Computed values

When orthorhombic Sn$_2$GeSi in Pmm2 (under +0.5% of biaxial strain in the (001) plane ({001} on the underlying tetragonal axes)) is calculated with r2SCAN+SOC, the mean density of states in a window of roughly ±0.4 eV centred on E$_F$ is 0.062 states/eV per atom.
When aluminum-site lead (Pb$_{Al}$) (next to 10 Al and 2 Mo) in monoclinic MoAl$_5$ in C2/c (1 in 30) is calculated with DFT (r2SCAN), the mean density of states in a window of roughly ±0.4 eV centred on E$_F$ is 0.272 states/eV per atom.